First-principles data

| Crystal | Space group | Functional | Result |
|---|---|---|---|
| KNi2Te2 | No. 139 | r2SCAN meta-GGA | solar absorptance of a flat surface 65 %; −ε_1/ε_2 at 633 nm 0.00; reflectance at 633 nm 27 %; T_vis (daylight, 10 nm thick film) 55 %; ΔR between polarizations at 633 nm 3 points; principal plasma energy ratio ħω_p,mid/ħω_p,max 1 |
| SrHF | P42/mmc | optB86b-vdW | E_f -2.4 eV per atom |